Computed values

We ran r2SCAN meta-GGA on As incorporated on the O sublattice (As_{O}) in inverse spinel dizinc stannate in P4_122 (on the 8d site with 3 Zn + 1 Sn neighbours at a mean 2.04 Å) and found that its arsenic Bader net charge at a total defect charge of +5 is 1.77 e, its arsenic Bader net charge at a total defect charge of +3 is 0.79 e, its arsenic Bader net charge at a total defect charge of +2 is 0.25 e, its arsenic Bader net charge at a total defect charge of 0 is -0.56 e and its arsenic Bader net charge at a total defect charge of -1 is -0.84 e.